DFT results

## KMnAs (P4/nmm, tetragonal), neutral O(i) center, 24 atoms per supercell
PBE results
net spin moment of the cell: 0.598 μB
largest spin moment on one atom: 3.744 μB